Computed values

formula  space group  functional  remark  electron effective mass [m0]
Ba2HgSOBr2  Cm  mBEEF  -  0.73
LiLuS₂  R-3m, rhombohedral  vdW-DF2  -  0.50
AgAu₅TaNbS₈  P-4m2, tetragonal  DFT (PBEsol)  -  0.26
Li₅InO₄  P2/m, monoclinic  r²SCAN+rVV10  -  0.52
Au2ZnSiSe2S2  C2  optPBE-vdW  -  0.24
Ba₂Ag₅YSe₅S  Cm, monoclinic  DFT (r2SCAN)  -  0.54
Al₆P₂AsSb₃  P3m1, trigonal  vdW-DF3-opt2  doubtful: the gap is so narrow that the bands may be inverted  0.23
Cd3SSeTe  Imm2  DFT-LDA  -  0.05
Cs₂RbTlF₄  P2/m, monoclinic  WC  -  0.63
ordered Cs₀.₅K₀.₅Br  Fm-3m, cubic  LAK  -  0.34
Cu₂Ga₂SeS₃  C2, monoclinic  DFT (PBEsol)  -  0.10
Li2LaBiSe3S  Pm  DFT (PBEsol)  -  0.35